First-principles data

According to PBEsol + Kubo-Greenwood, randomly placed Al atoms on Co sites in CoAl (Pm-3m) (6.1 per 100 lattice sites, or 12% of the Co sites, begun with parallel moments, atoms at rest, averaged over directions) has a residual resistivity of one spin channel alone (spin parallel to the starting moments) of 120 μΩ cm and a residual resistivity of one spin channel alone (spin antiparallel to the starting moments) of 200 μΩ cm.

According to r²SCAN + Kubo-Greenwood on PBEsol geometries, randomly located aluminum vacancy defects (V_Al) in orthorhombic Ni5Al3 (Cmmm, No. 65) (defect concentration 17% on the Al sublattice, 6.2 per 100 sites overall, FM starting configuration, frozen lattice, orientationally averaged) (remark: this functional tends to overestimate metals' moments) has a residual resistivity of one spin channel alone (spin parallel to the starting moments) of 140 μΩ cm and a residual resistivity of one spin channel alone (spin antiparallel to the starting moments) of 180 μΩ cm.

At the PBEsol + Kubo-Greenwood level, randomly distributed substitutional Sc on Al sites in cubic ScAl (Pm-3m, No. 221) (defect concentration 12% on the Al sublattice, 6.1 per 100 sites overall, FM starting configuration, frozen lattice, orientationally averaged) (remark: relaxed without spin) shows a residual resistivity of one spin channel alone (spin parallel to the starting moments) of 280 μΩ cm and a residual resistivity of one spin channel alone (spin antiparallel to the starting moments) of 270 μΩ cm.

According to PBEsol + Kubo-Greenwood, randomly placed interstitial N atoms in CoSi (P213) (6.2 per 100 lattice sites, begun with parallel moments, atoms at rest, averaged over directions) (remark: not checked against measurements; unreliable and perhaps mostly an artifact, as the method gives even the perfect crystal a sizable resistivity; the host has few or slow carriers, so it may be off severalfold) has a residual resistivity of one spin channel alone (spin parallel to the starting moments) of 800 μΩ cm and a residual resistivity of one spin channel alone (spin antiparallel to the starting moments) of 800 μΩ cm.

According to PBEsol + Kubo-Greenwood, disorder due to antisite defects in tetragonal MoSi2 (I4/mmm, No. 139) (S = 0.90 on a scale from 0 (random) to 1 (ordered), ferromagnetic start, no lattice vibrations, directional average) (remark: not checked against measurements; the true value may be far higher, owing to localization; the host has few or slow carriers, so it may be off severalfold; relaxed without spin) has a residual resistivity of one spin channel alone (spin parallel to the starting moments) of 850 μΩ cm and a residual resistivity of one spin channel alone (spin antiparallel to the starting moments) of 850 μΩ cm.

At the LDA + Kubo-Greenwood on PBEsol geometries level, randomly distributed substitutional Ti on Al sites in tetragonal Al3Ti (I4/mmm, No. 139) (Strukturbericht D0_22, 6.2 per 100 sites (8% on the Al sublattice), moments initially parallel, without thermal motion of the atoms, direction average) (remark: relaxed without spin) shows a residual resistivity of one spin channel alone (spin parallel to the starting moments) of 280 μΩ cm and a residual resistivity of one spin channel alone (spin antiparallel to the starting moments) of 280 μΩ cm.

According to LDA + Kubo-Greenwood on PBEsol geometries, randomly distributed substitutional Ru on Al sites in cubic RuAl (Pm-3m, No. 221) (defect concentration 6% on the Al sublattice, 2.8 per 100 sites overall, FM starting configuration, frozen lattice, orientationally averaged) has a residual resistivity of one spin channel alone (spin parallel to the starting moments) of 45 μΩ cm and a residual resistivity of one spin channel alone (spin antiparallel to the starting moments) of 40 μΩ cm.

According to r²SCAN + Kubo-Greenwood on PBEsol geometries, randomly placed V atoms on Ni sites in NiSi (Pnma) (3.1 per 100 lattice sites, or 6% of the Ni sites, begun with parallel moments, atoms at rest, averaged over directions) (remark: this functional tends to overestimate metals' moments) has a residual resistivity of one spin channel alone (spin parallel to the starting moments) of 140 μΩ cm and a residual resistivity of one spin channel alone (spin antiparallel to the starting moments) of 190 μΩ cm.

According to PBEsol + Kubo-Greenwood, disorder due to antisite defects in orthorhombic Co2Si (Pnma, No. 62) (S = 0.51 on a scale from 0 (random) to 1 (ordered), ferromagnetic start, no lattice vibrations, directional average) (remark: not checked against measurements; may be somewhat high, as the method gives the perfect crystal a resistivity too; unreliable and perhaps mostly an artifact, as the method gives even the perfect crystal a sizable resistivity; the host has few or slow carriers, so it may be off severalfold; any ferromagnetism of this host is weak, and may not be real; a cell changed shape, which a film might not allow) has a residual resistivity of one spin channel alone (spin parallel to the starting moments) of 230 μΩ cm and a residual resistivity of one spin channel alone (spin antiparallel to the starting moments) of 310 μΩ cm.

At the PBEsol + Kubo-Greenwood level, randomly distributed substitutional Si on Cr sites in cubic Cr3Si (Pm-3n, No. 223) (defect concentration 8% on the Cr sublattice, 6.2 per 100 sites overall, FM starting configuration, frozen lattice, orientationally averaged) shows a residual resistivity of one spin channel alone (spin parallel to the starting moments) of 150 μΩ cm and a residual resistivity of one spin channel alone (spin antiparallel to the starting moments) of 150 μΩ cm.

According to PBEsol + Kubo-Greenwood, randomly located nickel vacancy defects (V_Ni) in cubic Ni3Al (Pm-3m, No. 221) (defect concentration 8% on the Ni sublattice, 5.8 per 100 sites overall, FM starting configuration, frozen lattice, orientationally averaged) (remark: spin-orbit coupling, which is left out, would probably raise it; any ferromagnetism of this host is weak, and may not be real) has a residual resistivity of one spin channel alone (spin parallel to the starting moments) of 68 μΩ cm and a residual resistivity of one spin channel alone (spin antiparallel to the starting moments) of 91 μΩ cm.

At the r²SCAN + Kubo-Greenwood on PBEsol geometries level, randomly distributed substitutional Ta on Al sites in cubic NiAl (Pm-3m, No. 221) (defect concentration 24% on the Al sublattice, 11.8 per 100 sites overall, FM starting configuration, frozen lattice, orientationally averaged) (remark: this functional tends to overestimate metals' moments) shows a residual resistivity of one spin channel alone (spin parallel to the starting moments) of 220 μΩ cm and a residual resistivity of one spin channel alone (spin antiparallel to the starting moments) of 210 μΩ cm.